First-principles data

Task: estimate the HISS result for interstitial H near the interface of pseudomorphic Al0.25Ga0.75As on GaAs(001) (5.6 Å into the Al0.25Ga0.75As from interface 1, bonded to 1 As + 1 Ga at charge +1, bonded to 1 Al at charge -1) (remark: one site in one model; a metastable level in HSE06; its depth differs with its charge; the same calculation in HSE06 missed its lab check).
Answer: (0/-1) charge transition level above the VBM of GaAs 0.37 eV